DFT results

At the LDA level, monoclinic Mg2Ag4SnGeSe8 [C2, monoclinic] (remark: doubtful: it includes the strain energy of another functional's geometry) shows a formation energy of -0.40 eV/atom.
At the HSE06 level, substitutional sulfur on the oxygen site (S_{O}) (site 1 of 2) in trirutile ZnTa2O6 (with 4.17% sulfur) shows a calculated widest gap near the Fermi level of 3.437 eV and a calculated gap between filled and empty levels of 3.437 eV. As measured, undoped ZnTa2O6 (Pbcn) has a band gap of 4.36 eV.
At the HSE06 level, Pd substituting for Rh in CaMg8Rh4 [I4/mmm] (25% Pd) (remark: doubtful: the average over energy may be far from the value at the Fermi level itself, and can even change the other way) shows a density of states within about 0.4 eV of the Fermi level of 0.327 states/eV per atom.
According to PBEsol, tetragonal Sr4ZnIn3 [P4/mmm, tetragonal] has a bulk modulus of 30 GPa.